First-principles data

Compound  Space group  Functional  per-axis rms displacement of Pt atoms from equilibrium at 0 K [Å]  per-axis rms displacement of Ge atoms from equilibrium at 0 K [Å]  per-axis rms displacement of O atoms from equilibrium at 0 K [Å]
PtGeO$_4$  C2/m  r2SCAN+rVV10  0.026  0.035  0.049